PBEsol gives PaNi2Ge2 (space group I4/mmm) a magnetic moment per atom of 0.0 μB per atom.

r2SCAN gives tetragonal CoPtSn4 (space group P4/mmm, no. 123) a magnetic moment per atom of 0.0 μB per atom.

HSE06 predicts that monoclinic Mn3NbO8 (space group P2, no. 3) (remark: the magnetic order is undecided) has a magnetic moment per atom of 0.2 μB per atom.

r2SCAN gives tetragonal HfTiO4 (space group I4_1/a, no. 88) a magnetic moment per atom of 0.0 μB per atom.

r2SCAN+rVV10 predicts that tetragonal Ba2CaSb2 (space group I-42d, no. 122) has a magnetic moment per atom of 0.0 μB per atom.

r2SCAN predicts that Li5Ni4AlTi2O12 (space group C2) has a magnetic moment per atom of 0.2 μB per atom.

r2SCAN predicts that wurtzite MnO (space group P6_3mc, no. 186) has a magnetic moment per atom of 0.0 μB per atom.

r2SCAN+rVV10 gives trigonal CuSbTe2 (space group P3m1, no. 156) a magnetic moment per atom of 0.0 μB per atom.

r2SCAN predicts that rhombohedral LuCuO2 (space group R-3m, no. 166) has a magnetic moment per atom of 0.0 μB per atom.

r2SCAN predicts that monoclinic CsYNi4Hf4Te10 (space group Cm, no. 8) has a magnetic moment per atom of 0.0 μB per atom.

r2SCAN+rVV10 predicts that BiInSe (space group Pnma) has a magnetic moment per atom of 0.0 μB per atom.

optB86b-vdW gives orthorhombic LiThSb2 (space group Pbcm, no. 57) a magnetic moment per atom of 0.0 μB per atom.

PBEsol gives LaPdAs (space group P63/mmc) a magnetic moment per atom of 0.0 μB per atom.

r2SCAN predicts that monoclinic TmCr6GaGe5 (space group Pm, no. 6) (remark: 4f moments left out) has a magnetic moment per atom of 0.0 μB per atom.

HSE06 predicts that orthorhombic ZnMnS2 (space group Pmc2_1, no. 26) has a magnetic moment per atom of 0.0 μB per atom.

r2SCAN+rVV10 gives WSbI (space group P63mc) a magnetic moment per atom of 0.0 μB per atom.

HSE06 gives tetragonal AgGa2AsS2 (space group P-4m2, no. 115) a magnetic moment per atom of 0.0 μB per atom.

r2SCAN+rVV10 predicts that orthorhombic Ac3S4 (space group Pnma, no. 62) has a magnetic moment per atom of 0.0 μB per atom.

r2SCAN gives cubic AlF3 (space group Fd-3m, no. 227) a magnetic moment per atom of 0.0 μB per atom.

r2SCAN gives tetragonal ScNb3Tc2Ru2H (space group P4/mmm, no. 123) (remark: the magnetic order is undecided) a magnetic moment per atom of 0.0 μB per atom.

r2SCAN predicts that cubic ScTa3C4 (space group Pm-3m, no. 221) has a magnetic moment per atom of 0.0 μB per atom.

r2SCAN+rVV10 gives rhombohedral KIn2Sb2 (space group R-3m, no. 166) a magnetic moment per atom of 0.0 μB per atom.

r2SCAN gives orthorhombic Hf4TiSn3O16 (space group Immm, no. 71) a magnetic moment per atom of 0.0 μB per atom.

r2SCAN+rVV10 predicts that monoclinic Ge3Si4H2Se3Cl6 (space group P2_1/c, no. 14) has a magnetic moment per atom of 0.0 μB per atom.